Task: estimate the DFT (r2SCAN) result for hexagonal AgZn₁₅ (P-6m2).
Answer: optical dielectric constant (real part, 633 nm) -21 and ε_2 at 633 nm 50

Q: What does DFT (r2SCAN) give for Ca3Ni7Ga2 (R-3m)?
A: The optical dielectric constant (real part, 633 nm) is -8.6 and the ε_2 at 633 nm is 15.

Q: What does DFT (r2SCAN) give for Y2Pd2Pt4P (I4/mmm)?
A: The optical dielectric constant (real part, 633 nm) is -0.21 and the ε_2 at 633 nm is 15.

Q: What does DFT (r2SCAN) give for PdPt (Pmmn)?
A: The optical dielectric constant (real part, 633 nm) is -21 and the ε_2 at 633 nm is 21.

Task: estimate the DFT (r2SCAN) result for orthorhombic Y₃Ni₅Si (Imma).
Answer: optical dielectric constant (real part, 633 nm) -3.7 and ε_2 at 633 nm 17

Q: What does DFT (r2SCAN) give for monoclinic Hf₄AgSi₄ (C2/m)?
A: The optical dielectric constant (real part, 633 nm) is 3.5 and the ε_2 at 633 nm is 19.

Task: estimate the DFT (r2SCAN) result for PdCu2Ag (Cmmm).
Answer: optical dielectric constant (real part, 633 nm) -12 and ε_2 at 633 nm 15

Task: estimate the r²SCAN+rVV10 result for monoclinic Y₆Bi₂As₃Te (C2/m).
Answer: optical dielectric constant (real part, 633 nm) 9.2 and ε_2 at 633 nm 9.3